{"compound": "monoclinic HfO2", "space_group": "P21/c", "system": "S on O's site next to Y on Hf's site, charge -1, on the O site with 3 Hf at 2.04 to 2.14 Å, atom: Y with 6 O at 2.16 to 2.36 Å and 1 S at 2.67 Å, part of the defect", "method": "HSE06 ΔSCF on r2SCAN geometries", "remark": "such values missed their lab check, which had only other elements", "Y 3d BE shift referenced to the yttrium-on-hafnium defect with charge -1 [eV]": 0.09}
{"compound": "cubic Y2O3", "space_group": "No. 206", "system": "Ge(Y)-O(i), charge +1, on the Y site with 6 O at 2.25 to 2.33 Å, atom: Y with 7 O at 2.18 to 2.69 Å, 2.7 Å from the defect", "method": "r2SCAN ΔSCF", "remark": "such values missed their lab check, which had only other elements", "Y 3d core-level shift relative to the same site in the perfect crystal [eV]": 0.28, "Y 3d XPS chemical shift vs. the mean of all yttrium sites in the defect-free crystal [eV]": 0.25, "initial-state Y 3d binding-energy shift with respect to the corresponding site in the pristine crystal [eV]": 0.28, "screening contribution to the Y 3d binding-energy shift with respect to the corresponding site in the pristine crystal [eV]": 0.00}